Calculated properties

film of L12 NbIr<sub>3</sub>(100) on fcc Pb(100); r²SCAN+rVV10; work of separation: 3.22 J/m^2; shortest distance across the interface: 2.74 Å; contact potential difference: 1.13 eV
Fm-3m Ir(100) on Fm-3m Pd(100), fit 3; r²SCAN+rVV10; work of separation: 5.50 J/m^2; shortest distance across the interface: 2.73 Å; contact potential difference: 0.539 eV